HSE06 run on substitutional N at the O site in a-InGaZnO with In:Ga:Zn = 3:1:1 (remark: a learned potential made the glass; not checked against measurements, and a related check on crystals missed; the sites that gave a value needn't be typical) finished: width (standard deviation) of the distribution over sites of V_O filling energies (from half a molecule of N2, charge going from +2 to -1, E_F = E_CBM) = 0.99 eV
HSE06 (relaxed in HSE06) run on N on O's site in amorphous In-Ga oxide (In:Ga = 3:1) (remark: a learned potential made the glass; not checked against measurements, and a related check on crystals missed) finished: width (standard deviation) of the distribution over sites of V_O filling energies (from half a molecule of N2, charge going from +2 to -1, E_F = E_CBM) = 0.70 eV
DD-PBE0 run on N_O defect in amorphous Ga2O3 (remark: a learned potential made the glass; not checked against measurements, and a related check on crystals missed) finished: width (standard deviation) of the distribution over sites of V_O filling energies (from half a molecule of N2, charge going from 0 to -1, E_F = E_CBM) = 0.47 eV, width (standard deviation) of the distribution over sites of V_O filling energies (from half a molecule of N2, charge going from +2 to -1, E_F = E_CBM) = 0.79 eV
HISS run on F_O in amorphous In-Zn oxide (In:Zn = 1:1) (remark: a learned potential made the glass; not checked against measurements) finished: width (standard deviation) of the distribution over sites of V_O filling energies (from half a molecule of F2, charge going from +2 to +1, E_F = E_CBM) = 0.39 eV
HSE06 (relaxed in HSE06) run on Cl on O's site in amorphous In-Ga-Zn oxide (In:Ga:Zn = 1:3:6) (remark: a learned potential made the glass; not checked against measurements) finished: width (standard deviation) of the distribution over sites of V_O filling energies (from half a molecule of Cl2, charge going from 0 to +1, E_F = E_CBM) = 0.76 eV, width (standard deviation) of the distribution over sites of V_O filling energies (from half a molecule of Cl2, charge going from +2 to +1, E_F = E_CBM) = 0.58 eV
HSE06 run on substitutional Cl at the O site in a-InGaZnO with In:Ga:Zn = 10:1:1 (remark: a learned potential made the glass; not checked against measurements; the sites that gave a value needn't be typical) finished: width (standard deviation) of the distribution over sites of V_O filling energies (from half a molecule of Cl2, charge going from 0 to +1, E_F = E_CBM) = 0.84 eV, width (standard deviation) of the distribution over sites of V_O filling energies (from half a molecule of Cl2, charge going from +2 to +1, E_F = E_CBM) = 0.22 eV
r2SCAN run on Cl_O in amorphous In-Ga oxide (In:Ga = 2:1) (remark: a learned potential made the glass; not checked against measurements; only 4 of 8 sites gave a value; the sites that gave a value needn't be typical) finished: width (standard deviation) of the distribution over sites of V_O filling energies (from half a molecule of Cl2, charge going from 0 to +1, E_F = E_CBM) = 0.63 eV, width (standard deviation) of the distribution over sites of V_O filling energies (from half a molecule of Cl2, charge going from +2 to +1, E_F = E_CBM) = 0.20 eV
HSE06 (relaxed in HSE06) run on substitutional F at the O site in a-InGaZnO with In:Ga:Zn = 5:1:3 (remark: a learned potential made the glass; not checked against measurements; the sites that gave a value needn't be typical) finished: width (standard deviation) of the distribution over sites of V_O filling energies (from half a molecule of F2, charge going from 0 to +1, E_F = E_CBM) = 0.40 eV, width (standard deviation) of the distribution over sites of V_O filling energies (from half a molecule of F2, charge going from +2 to +1, E_F = E_CBM) = 0.30 eV
r2SCAN run on substitutional N at the O site in a-InGaZnO with In:Ga:Zn = 4:1:1 (remark: a learned potential made the glass; not checked against measurements, and a related check on crystals missed; only 7 of 14 sites gave a value; the sites that gave a value needn't be typical) finished: width (standard deviation) of the distribution over sites of V_O filling energies (from half a molecule of N2, charge going from 0 to -1, E_F = E_CBM) = 0.38 eV
r2SCAN run on substitutional N at the O site in a-InGaZnO with In:Ga:Zn = 1:4:1 (remark: a learned potential made the glass; not checked against measurements, and a related check on crystals missed) finished: width (standard deviation) of the distribution over sites of V_O filling energies (from half a molecule of N2, charge going from 0 to -1, E_F = E_CBM) = 0.51 eV, width (standard deviation) of the distribution over sites of V_O filling energies (from half a molecule of N2, charge going from +2 to -1, E_F = E_CBM) = 0.69 eV
r2SCAN run on Cl on O's site in amorphous InGaZnO4 (remark: a learned potential made the glass; not checked against measurements) finished: width (standard deviation) of the distribution over sites of V_O filling energies (from half a molecule of Cl2, charge going from 0 to +1, E_F = E_CBM) = 0.54 eV, width (standard deviation) of the distribution over sites of V_O filling energies (from half a molecule of Cl2, charge going from +2 to +1, E_F = E_CBM) = 0.58 eV
HSE06 (relaxed in HSE06) run on N_O in amorphous In-Ga oxide (In:Ga = 1:1) (remark: a learned potential made the glass; not checked against measurements, and a related check on crystals missed) finished: width (standard deviation) of the distribution over sites of V_O filling energies (from half a molecule of N2, charge going from 0 to -1, E_F = E_CBM) = 0.55 eV, width (standard deviation) of the distribution over sites of V_O filling energies (from half a molecule of N2, charge going from +2 to -1, E_F = E_CBM) = 0.98 eV
DD-PBE0 run on N_O in amorphous In-Zn oxide (In:Zn = 1:2) (remark: a learned potential made the glass; not checked against measurements, and a related check on crystals missed) finished: width (standard deviation) of the distribution over sites of V_O filling energies (from half a molecule of N2, charge going from 0 to -1, E_F = E_CBM) = 0.36 eV, width (standard deviation) of the distribution over sites of V_O filling energies (from half a molecule of N2, charge going from +2 to -1, E_F = E_CBM) = 1.05 eV
HISS run on Cl on O's site in amorphous In-Zn oxide (In:Zn = 2:1) (remark: a learned potential made the glass; not checked against measurements) finished: width (standard deviation) of the distribution over sites of V_O filling energies (from half a molecule of Cl2, charge going from +2 to +1, E_F = E_CBM) = 1.03 eV
r2SCAN run on Cl_O in amorphous In-Ga oxide (In:Ga = 1:2) (remark: a learned potential made the glass; not checked against measurements) finished: width (standard deviation) of the distribution over sites of V_O filling energies (from half a molecule of Cl2, charge going from 0 to +1, E_F = E_CBM) = 0.93 eV, width (standard deviation) of the distribution over sites of V_O filling energies (from half a molecule of Cl2, charge going from +2 to +1, E_F = E_CBM) = 0.75 eV
HSE06 run on N_O in amorphous Ga-Zn oxide (Ga:Zn = 1:5) (remark: a learned potential made the glass; not checked against measurements, and a related check on crystals missed) finished: width (standard deviation) of the distribution over sites of V_O filling energies (from half a molecule of N2, charge going from 0 to -1, E_F = E_CBM) = 0.47 eV, width (standard deviation) of the distribution over sites of V_O filling energies (from half a molecule of N2, charge going from +2 to -1, E_F = E_CBM) = 0.85 eV
r2SCAN run on Cl on O's site in amorphous In-Ga-Zn oxide (In:Ga:Zn = 3:2:1) (remark: a learned potential made the glass; not checked against measurements) finished: width (standard deviation) of the distribution over sites of V_O filling energies (from half a molecule of Cl2, charge going from 0 to +1, E_F = E_CBM) = 0.70 eV, width (standard deviation) of the distribution over sites of V_O filling energies (from half a molecule of Cl2, charge going from +2 to +1, E_F = E_CBM) = 0.62 eV